## Rb$_2$CdZn$_2$O$_4$ (space group C2/m)
r2SCAN results
remark: doubtful
hole conductivity effective mass (directional harmonic mean): 1.692 m0

## HfNb$_3$ (space group P4/mmm)
PET-OMAD-S (machine-learned potential) results
second-order elastic constant C$_{44}$: 14.67 GPa
Voigt-Reuss-Hill Poisson ratio ν$_{VRH}$: 0.436
longitudinal wave velocity of the polycrystalline aggregate: 3.829 km/s
transverse sound velocity v$_t$ of the polycrystalline aggregate: 1.293 km/s
θ$_D$^el: 166.1 K

## Ba3Ca3Bi2SbH3 (space group R32)
PBEsol results
volume per atom: 27.9 Å³/atom

## La4Ni2Zn2BC (space group I4/mmm)
r2SCAN results
remark: doubtful: the cell and its end members may not have kept one structure
ΔE$_{mix}$ vs. P4/mmm La$_2$NiZnC and P4/mmm La$_2$NiZnB: -10.53 meV per atom